First-principles data

- Co8SnGe (C2/m): PBEsol+SOC net spin moment 1.04 Bohr magnetons per atom
- trigonal BaCoSiO6 (No. 149): LDA (remark: not the ground state) net spin moment 0.21 Bohr magnetons per atom
- HfV3S3Se5 (Pm): r2SCAN+D3(BJ) net spin moment 0.27 Bohr magnetons per atom
- tetragonal Fe4Sn3 (No. 139): HSE net spin moment 1.67 Bohr magnetons per atom